Calculated properties

amorphous oxide of In and Ga in the atomic ratio 3:1, In atom (with a share of the trapped electrons; neighbours O at 2.07, 2.13, 2.15 and 2.45 Å; nearest metal In at 2.91 Å; 2.76 Å from the defect) at interstitial H (charge -1; as a hydroxyl; nearest metals Ga at 2.7 Å, Ga at 2.7 Å, In at 2.8 Å, In at 2.8 Å and Ga at 3.2 Å); LAK ΔSCF on r²SCAN geometries (remark: not checked against measurements; a learned potential made the glass; metals trap two of the electrons, and in HSE06 such forms are almost never as stable as charge +1; includes a lasting rearrangement of the glass; without the cell's charged background, about 0.2 eV higher per unit of positive charge); In 3d core-level shift (CLS) from the mean In binding energy in the pristine film -0.33 eV
amorphous In-Zn oxide (In:Zn = 5:1), In atom (neighbours O at 2.09, 2.14, 2.19 and 2.30 Å; H at 1.75 Å; nearest metal Zn at 3.22 Å; 1.75 Å from the defect) at an O vacancy holding two H (charge 0; as two H on metals; the missing O was bonded to 3 In; nearest metals In at 2.0 Å, In at 2.3 Å, In at 2.5 Å, Zn at 2.9 Å and In at 3.4 Å); LAK ΔSCF on r²SCAN geometries (remark: not checked against measurements; a learned potential made the glass); In 3d core-level shift (CLS) from the mean In binding energy in the pristine film 0.13 eV
amorphous In-Ga-Zn oxide (In:Ga:Zn = 1:4:1), In atom (with a share of the trapped electrons; neighbours O at 2.08, 2.12, 2.18, 2.54 and 2.60 Å; nearest metal Ga at 3.01 Å; 1.94 Å from the defect) at an O vacancy (charge 0; the missing O was bonded to 1 In and 2 Ga; nearest metals Ga at 1.3 Å, In at 1.9 Å, Ga at 2.0 Å, Zn at 3.3 Å and Ga at 3.4 Å); LAK ΔSCF on r²SCAN geometries (remark: not checked against measurements; a learned potential made the glass); In 3d core-level shift (CLS) from the mean In binding energy in the pristine film -0.14 eV
amorphous In2O3, In atom (with a share of the trapped electrons; neighbours O at 2.16, 2.19, 2.24, 2.28 and 2.30 Å; nearest metal In at 3.06 Å; 2.09 Å from the defect) at an O vacancy with one H 2.8 Å away (charge -1; as H on metal; the missing O was bonded to 4 In; the metals nearest to the vacant site are In at 1.8 Å, In at 2.1 Å, In at 2.1 Å, In at 2.6 Å and In at 3.7 Å); LAK ΔSCF on r²SCAN geometries (remark: not checked against measurements; a learned potential made the glass; it may ionize in a larger cell; metals trap two of the electrons, and in HSE06 such forms are almost never as stable as charge +1; without the cell's charged background, about 0.2 eV higher per unit of positive charge); In 3d core-level shift (CLS) from the mean In binding energy in the pristine film 0.11 eV